First-principles data

compound; system; method; remark; mean F-Hf ICOHP (added F bonded to 2 Hf) [eV]; mean F-Hf bond order ICOBI (added F bonded to 2 Hf)
a rearranged form of bare monoclinic HfO2(001), after adsorbing 2.8 HF per nm²; 1.05 nm² cell; r²SCAN+rVV10; "a rebuilt layer, which a real surface needn't reach; from a provisional projection"; -3.75; 0.38